Computed values

C on As's site in zinc-blende AlAs (F-43m) (charge -1, Td symmetry) was studied in r²SCAN, where its C–Al separation averaged over 4 neighbours of the defect's carbon atom (64-site supercell, single-k-point sampling) equals 2.028 Å and its net integrated spin magnetization equals 0 Bohr magnetons.